## InO (space group I4/mmm, #139)
BLYP results
calculated band-gap energy: 0.00 eV

## CaRbH3 (space group Pm-3m, #221)
HSE results
harmonic average of the effective mass of holes over crystal directions: 1.716 mₑ
G_Hill: 19.92 GPa
polycrystalline Young's modulus (Hill): 47.22 GPa
C11: 53.40 GPa
C12: 10.81 GPa
C44: 19.05 GPa

## hexagonal GeSb4Te7, Ni_Ge defect, 1 in every 4 substituted
PBEsol+DMFT results
largest persistent d-electron local moment in the paramagnet: 0.779 μ_B
largest instantaneous d-shell moment m_inst: 1.014 μ_B

## Mg2C (space group Fm-3m), (111) surface, 9.4 Å film
HSE results
mean nearest-neighbor separation: 2.342 Å
film thickness t from the outermost nuclear positions: 7.826 Å
minimum atomic pair distance r_min: 2.340 Å

## In5SbP2S3 (space group Pmm2, #25)
HSE results
50th-percentile optical transition energy: 5.123 eV
mixing enthalpy with respect to Pmm2 In5Sb3S3 and Pmm2 In5P3S3: 15.76 meV per atom

## Ag2ScSb (space group P4/mmm, #123), Hf_Sc defect, 1 in every 8 substituted
GGA-PBEsol results
substitution energy: 0.87 eV

## Cu5NiIr (space group Cm, #8)
r²SCAN results
unit cell dimension a: 8.498 Å
lattice parameter b: 2.546 Å
unit-cell edge length c: 7.666 Å
crystallographic density Dx: 11.43 g/cc
mean nearest-neighbor separation: 2.498 Å
conventional-cell β: 95.25 deg

## AuPt6Cr (space group P4/mmm, #123), Ga_Au defect, 1 in every 4 substituted
OFR2 results
remark: doubtful
net spin magnetization integrated over the cell: 9.759 μ_B

## InTi2S (space group R-3m, #166), Zr_Ti defect, 1 in every 14 substituted
r2SCAN+SOC results
remark: doubtful: it includes the strain energy of another functional's geometry
substitution energy: -0.25 eV

## RuMgO4 (space group P21/c, #14), (001) facet, 10.0 Å thick film
r²SCAN results
mean nearest-neighbor separation: 1.851 Å
film thickness t from the outermost nuclear positions: 9.354 Å
minimum atomic pair distance r_min: 1.743 Å

## PtIr, (001) film, about 8 Å thick, with rhodium in place of the outermost iridium
GGA-PBEsol results
vacuum work function: 5.45 eV

## Ni2Pd4Ge2Si (space group Amm2, #38), Ir_Pd defect (site 1 of 3), 1 in every 16 substituted
r2SCAN+rVV10+SOC results
remark: doubtful: it includes the strain energy of another functional's geometry
substitution energy: 0.65 eV

## PdPtMg3, (001) film, ~9 Å thick ({110} of the parent tetragonal lattice)
GGA-PBEsol results
D(E) averaged from about 0.2 eV below to about 0.2 eV above EF: 0.382 states/eV per atom

## SnPb4STe4 (space group Cm, #8), (010) facet, 4.6 Å thick film
DFT-LDA results
electron affinity (EA): 3.95 eV

## AuV4C2S (space group P-6m2, #187)
r2SCAN+D3(BJ)-ATM results
average volume per atom: 11.7 Å³ per atom

## Nb2CaSrO6 (space group I-42m, #121), (100) facet, 11.2 Å thick film
HSE results
D(E) averaged from about 0.2 eV below to about 0.2 eV above EF: 0.296 states/eV per atom

## K2H2FeOF5 (space group C2/c, #15), neutral V_F defect (site 3 of 3), 44 atoms/cell
r²SCAN results
mean outward NN displacement Δr around the defect: 0.085 Å
largest displacement magnitude among host-lattice atoms: 1.521 Å

## Te2Se (space group P63mc, #186)
DFT-LDA results
calculated minimum vertical band gap: 0.401 eV

## PdPS (space group Pbcn, #60), sheet, 1-layer-thick film
DFT-LDA results
calculated band-gap energy: 1.30 eV
experiment: bulk PdPS (Pbcn): optical gap = 1.38 eV (single crystal, 298 K, optical transmission)

## Sn6Fe6Ti (space group P6/mmm, #191)
GGA-PBEsol results
remark: not the ground state
D(E) averaged from about 0.4 eV below to about 0.4 eV above EF: 0.861 states/eV per atom
spin polarization near EF: -22.47 %
largest on-site spin moment: 2.144 μ_B

## SnGd2S5 (space group Pbam, #55), Hf_Gd defect, 1 in every 8 substituted
MACE-MPA-0 (machine-learned potential) results
substitution energy: 1.53 eV

## Mg6Ir2Ag (space group P-3m1), Cd substituting for Mg (next to 4 Ir and 10 Mg), 1 in 24
OFR2 results
remark: doubtful: it includes the strain energy of another functional's geometry
substitution energy: 0.16 eV

## Ni2CoFe3Mn6 (space group Cm, #8)
GGA-PBEsol results
magnetic moment: 0.05 μB/atom

## InAgMg3 (space group Pm-3m, #221), neutral V_Mg defect (14-fold site), 30 atoms/cell
HSEsol results
D(E) averaged from about 0.4 eV below to about 0.4 eV above EF: 0.296 states/eV per atom